formula & symmetry & functional & remark & E_f [eV/atom] \\
\hline
CdIn4Sb4S & R3m & LDA & doubtful: it includes the strain energy of another functional's geometry & -0.2 \\
Ga4AlP3As2 & R3m & MACE-MPA-0+D3(BJ) (machine-learned potential) & - & -0.4 \\
Sc2PtCuAl4 & Amm2 & LDA & doubtful: it includes the strain energy of another functional's geometry & -0.7 \\
La2CuZnN & P4/mmm & PBEsol & - & -0.5 \\
KLi2P & R3m & PET-OMat-S+D3(BJ) (machine-learned potential) & - & -0.6 \\
SnGe2Pb2 & Cm & LDA & - & 0.2 \\
Ca2Rh3As & R-3m & r2SCAN & - & -0.7 \\
Ti2V2CN3 & Imm2 & OFR2 & doubtful: it includes the strain energy of another functional's geometry & -1.4 \\
TiIr & Pm-3m & r2SCAN+rVV10 & - & -0.8 \\
Cd4SSe2Te & P4/mmm & r2SCAN & - & -0.6 \\
Pt6Si3Ge & C2/m & r2SCAN-L & doubtful: it includes the strain energy of another functional's geometry & -0.5 \\
Mn3HgTe4 & Pm & LDA & not the ground state; doubtful: it includes the strain energy of another functional's geometry & 0.3 \\
ScInSb2S6 & R3m & r2SCAN+rVV10 & - & -0.9 \\
In2Ga4PSb5 & P3m1 & SevenNet-l3i5+D3(BJ) (machine-learned potential) & - & -0.1 \\
LaYCu2Se4 & P-3m1 & r2SCAN & - & -1.3 \\
Sc2SiGeSe6 & R3 & r2SCAN+rVV10 & doubtful: it includes the strain energy of another functional's geometry & -1.2 \\